Computed values

wolfram (space group Im$\bar{3}$m), phosphorus atoms randomly occupying tungsten lattice sites, 3.0 per 100 lattice sites
functional: PBEsol
typical nearest-neighbor distance d(P–P): 5.29 Å
typical nearest-neighbor distance from P to W: 2.67 Å
typical nearest-neighbor distance d(W–W): 2.71 Å